According to r²SCAN+U, In2V2O7 (C2/m) has a thermal-conductivity-weighted median phonon mean free path Λ50 at 300 K (Boltzmann transport, r2SCAN with Hubbard U) of 27.4 nm and a Γ_4ph/Γ_total of heat-carrying phonons at 300 K (r2SCAN+U, BTE) of 7.1 %.
According to r²SCAN+U, trirutile Cr2TeO6 has a thermal-conductivity-weighted median phonon mean free path Λ50 at 300 K (Boltzmann transport, r2SCAN with Hubbard U) of 125.9 nm, a Γ_4ph/Γ_total of heat-carrying phonons at 300 K (r2SCAN+U, BTE) of 2.6 % and a r2SCAN+U isotope effect P = κ_pure/κ_nat − 1 on the lattice thermal conductivity at 300 K of 3.89 %.
At the r²SCAN+U level, cubic SrMnO3 (Pm-3m, no. 221) shows a thermal-conductivity-weighted median phonon mean free path Λ50 at 300 K (Boltzmann transport, r2SCAN with Hubbard U) of 4.2 nm and a Γ_4ph/Γ_total of heat-carrying phonons at 300 K (r2SCAN+U, BTE) of 13.3 %.
At the r²SCAN+U level, cubic Ba2NiWO6 (Fm-3m, no. 225) shows a thermal-conductivity-weighted median phonon mean free path Λ50 at 300 K (Boltzmann transport, r2SCAN with Hubbard U) of 26.5 nm and a Γ_4ph/Γ_total of heat-carrying phonons at 300 K (r2SCAN+U, BTE) of 6.7 %.
At the r²SCAN+U level, triclinic Fe14O15 (P-1, no. 2) shows a thermal-conductivity-weighted median phonon mean free path Λ50 at 300 K (Boltzmann transport, r2SCAN with Hubbard U) of 41.2 nm and a Γ_4ph/Γ_total of heat-carrying phonons at 300 K (r2SCAN+U, BTE) of 4.6 %.
According to r²SCAN+U, tetragonal NiAs2O4 (P4_2/mbc, no. 135) has a thermal-conductivity-weighted median phonon mean free path Λ50 at 300 K (Boltzmann transport, r2SCAN with Hubbard U) of 53.8 nm and a Γ_4ph/Γ_total of heat-carrying phonons at 300 K (r2SCAN+U, BTE) of 12.0 %.
According to r²SCAN+U, orthorhombic BaGd2NiO5 (Immm, no. 71) has a thermal-conductivity-weighted median phonon mean free path Λ50 at 300 K (Boltzmann transport, r2SCAN with Hubbard U) of 8.1 nm and a Γ_4ph/Γ_total of heat-carrying phonons at 300 K (r2SCAN+U, BTE) of 13.8 %.
According to r²SCAN+U, SrCoF5 (P21/c) has a thermal-conductivity-weighted median phonon mean free path Λ50 at 300 K (Boltzmann transport, r2SCAN with Hubbard U) of 7.8 nm and a Γ_4ph/Γ_total of heat-carrying phonons at 300 K (r2SCAN+U, BTE) of 14.8 %.
At the r²SCAN+U level, Ca2VO3 (P-3m1) shows a thermal-conductivity-weighted median phonon mean free path Λ50 at 300 K (Boltzmann transport, r2SCAN with Hubbard U) of 33.2 nm and a Γ_4ph/Γ_total of heat-carrying phonons at 300 K (r2SCAN+U, BTE) of 6.7 %.
According to r²SCAN+U, monoclinic NaCrSi2O6 (C2/c, no. 15) has a thermal-conductivity-weighted median phonon mean free path Λ50 at 300 K (Boltzmann transport, r2SCAN with Hubbard U) of 39.8 nm and a Γ_4ph/Γ_total of heat-carrying phonons at 300 K (r2SCAN+U, BTE) of 12.6 %.
According to r²SCAN+U, FeVMoO7 (P-1) has a thermal-conductivity-weighted median phonon mean free path Λ50 at 300 K (Boltzmann transport, r2SCAN with Hubbard U) of 1.8 nm, a Γ_4ph/Γ_total of heat-carrying phonons at 300 K (r2SCAN+U, BTE) of 36.3 % and a r2SCAN+U lattice thermal conductivity at 300 K for a grain size of 50 nm, normalized to the bulk value of 91.2 %.
At the r²SCAN+U level, monoclinic TlCrP2O7 (P2_1/c, no. 14) shows a thermal-conductivity-weighted median phonon mean free path Λ50 at 300 K (Boltzmann transport, r2SCAN with Hubbard U) of 2.6 nm and a Γ_4ph/Γ_total of heat-carrying phonons at 300 K (r2SCAN+U, BTE) of 18.0 %.
According to r²SCAN+U, orthorhombic Cu2NiTeO6 (I2_12_12_1, no. 24) has a thermal-conductivity-weighted median phonon mean free path Λ50 at 300 K (Boltzmann transport, r2SCAN with Hubbard U) of 16.0 nm and a Γ_4ph/Γ_total of heat-carrying phonons at 300 K (r2SCAN+U, BTE) of 17.8 %.
According to r²SCAN+U, hexagonal Mn5(AsO4)3Cl (P6_3/m, no. 176) has a thermal-conductivity-weighted median phonon mean free path Λ50 at 300 K (Boltzmann transport, r2SCAN with Hubbard U) of 20.7 nm and a Γ_4ph/Γ_total of heat-carrying phonons at 300 K (r2SCAN+U, BTE) of 7.9 %.
According to r²SCAN+U, tetragonal K2NiO2 (I4/mmm, no. 139) has a thermal-conductivity-weighted median phonon mean free path Λ50 at 300 K (Boltzmann transport, r2SCAN with Hubbard U) of 12.3 nm and a Γ_4ph/Γ_total of heat-carrying phonons at 300 K (r2SCAN+U, BTE) of 19.0 %.
At the r²SCAN+U level, Co4InO8 (F-43m) shows a thermal-conductivity-weighted median phonon mean free path Λ50 at 300 K (Boltzmann transport, r2SCAN with Hubbard U) of 88.9 nm, a Γ_4ph/Γ_total of heat-carrying phonons at 300 K (r2SCAN+U, BTE) of 2.3 % and a r2SCAN+U isotope effect P = κ_pure/κ_nat − 1 on the lattice thermal conductivity at 300 K of 0.1 %.